DFT results

| compound | symmetry | theory | result |
|---|---|---|---|
| La2GeSi | Amm2 | r²SCAN | La 5d PDOS at E_F (states/eV/La atom) 0.91; La 4f PDOS at E_F (states/eV/La atom) 0.082; Ge 4s PDOS at E_F (states/eV/Ge atom) 0.012; Ge 4p PDOS at E_F (states/eV/Ge atom) 0.23; Si 3p PDOS at E_F (states/eV/Si atom) 0.23 |
| La3OS2 | P-3m1 | r²SCAN | colour parameter L* 72; a* (CIELAB colour) 19; b* 38; chroma in the CIE L*a*b* colour space 42 |
| rhombohedral Y2Ru3Cu | R-3m | r²SCAN | bulk elastic modulus 147 GPa |
| orthorhombic Y2Mg | Cmcm | r²SCAN | absorptive part of the interband relative permittivity at 3 eV 9.1; absorptive part of the interband relative permittivity at 5 eV 4.8 |
| Zr2C | Pnma | r²SCAN | plasma frequency 2.98 eV; Fermi-surface rms average of v_F 2.90 ×10⁵ m/s; ρ_0 × λ 17.9 ×10⁻¹⁶ Ω m²; ħω_p,min 2.61 eV; maximum plasma energy ħω_p 3.52 eV; resistivity–mean free path product along the best axis 14.1 ×10⁻¹⁶ Ω m² |
| tetragonal Ti3Ir2Pt | P4/mmm | r²SCAN | Ti 3d PDOS at E_F (states/eV/Ti atom) 0.99; Ir 5d PDOS at E_F (states/eV/Ir atom) 0.29; Pt 5d PDOS at E_F (states/eV/Pt atom) 0.14 |
| FeNiPt | Cm | r²SCAN | mean Fe Bader volume 10.2 Å^3; mean Ni Bader volume 10.8 Å^3; mean Pt Bader volume 17.5 Å^3 |
| hexagonal SrLa11 | P6/mmm | r²SCAN | bulk elastic modulus 22 GPa |